Formula	Symmetry	Method	Result
KBa2Ni2F9	R3m	r²SCAN+U	d_NN(Ni–F) 1.95 Å; d_NN(Ba–F) 2.65 Å; d_NN(K–F) 2.76 Å
GeO2	I-4m2	r²SCAN + SOC	valence-band spin splitting 0.00 meV; spin splitting Δ_CB 0.00 meV
SrHg2O2Cl2	P21/c	r²SCAN	E_g (r2SCAN, no SOC) 2.18 eV
C8H16Br4S4Sn	Cmcm	r²SCAN+rVV10	average Bader volume of Sn 15.4 Å^3; average Bader volume of C 8.6 Å^3; average Bader volume of H 5.6 Å^3; average Bader volume of S 24.5 Å^3; average Bader volume of Br 37.1 Å^3
Br2Cs2F4Os	Fmmm	r²SCAN+rVV10	volume 23.7 Å³ per atom
O4Sc2Sr	C2/c	r²SCAN	m_e* (5° from c*) 2.5 m₀; effective electron mass in the b direction 2.7 m₀; electron effective mass at 5° from the a axis 11 m₀
Ag3Br6I2Mo	C2/m	r²SCAN+U+rVV10	saturation magnetic polarisation J_s 0.051 T; spin polarization P at the Fermi energy 11 %
CaO4Zn3	Amm2	r²SCAN	3d-projected electron count per Zn site in the occupied bands 9.9; mean energy of the filled zinc 3d states measured from the valence band edge -4.70 eV; 2p-projected electron count per O site in the occupied bands 5.4; mean energy of the filled oxygen 2p states measured from the valence band edge -2.27 eV
RbK2PtO4	I-4m2	r²SCAN	hole effective mass m_h* in the (001) plane 4.2 m₀; c-axis hole mass m_h,c 16 m₀
BaCu3O12Pd4	Im-3	r²SCAN	paramagnetic Curie temperature θ_p -217 K
MoO5V	P1	r²SCAN+U+rVV10 shifted to the HSE06 gap	index of refraction at 43° to the a-axis for a wavelength of 589 nm 2.41; refractive index at 589 nm at 46° to the c axis 2.48; index of refraction at 589 nm along a principal axis tilted 20° from b 3.23
CsRb3Au2P2	Pm	r²SCAN+rVV10	effective hole mass 13° away from the [10−1] direction 1.3 m₀; hole eff. mass (b direction) 1.9 m₀; effective hole mass 11° away from the [101] direction 2.7 m₀
RhScSn	P63/mmc	r²SCAN	spectral reflectance R(λ) at 450 nm 46 %; spectral reflectance R(λ) at 550 nm 47 %; spectral reflectance R(λ) at 633 nm 50 %; spectral reflectance R(λ) at 650 nm 51 %
Ac4Al3NiO12	I4/mmm	r²SCAN+U	formation energy from the elements -3.36 eV/atom
LaO3Y	C2	HSE06	calculated minimum direct band gap 5.00 eV; calculated E_g (with SOC) 4.83 eV
Nb9Ni2S6	P-62m	r²SCAN	average imaginary part of the interband relative permittivity (800–2500 nm) 30